With transition-state theory on r2SCAN+rVV10 with PBEsol's prefactor, we obtain for a single Ru adatom on two layers of pseudomorphic Co on Cu(111) (remark: not checked against measurements; the added element's arrangement is assumed; only a scale, as the barrier is under 3 kT) a hopping rate per path in the easiest direction at 25 °C of 3.6e+11 s⁻¹, a hopping rate per path in the easiest direction at 100 °C of 5.2e+11 s⁻¹, a hopping rate per path in the easiest direction at 250 °C of 8e+11 s⁻¹ and a hopping rate per path in the easiest direction at 400 °C of 1e+12 s⁻¹. With transition-state theory on PBEsol with r2SCAN+rVV10's prefactor, we obtain for a single Cu adatom on the Ru_0.75Ta_0.25 top layer of Ru(0001) (remark: not checked against measurements; the added element's arrangement is assumed) a hopping rate per path in the easiest direction at 25 °C of 1.7e+06 s⁻¹, a hopping rate per path in the easiest direction at 100 °C of 2.8e+07 s⁻¹, a hopping rate per path in the easiest direction at 250 °C of 6.9e+08 s⁻¹ and a hopping rate per path in the easiest direction at 400 °C of 4e+09 s⁻¹.